Calculations on a single Al adatom on Ag(111) with both in-plane lattice constants reduced by 3% with r2SCAN+rVV10 yield a shortest distance to an Ag atom at the transition state of the lowest-barrier hop of 2.53 angstrom, a height above the topmost atom of the clean surface at the saddle point of the lowest-barrier hop of 1.99 angstrom, a Bader charge at the transition state for the most favourable hop of 0.74 e and a magnitude of the Hirshfeld atomic spin population N↑ − N↓ of the adatom at the easiest hop's saddle point of 0.00 μ_B.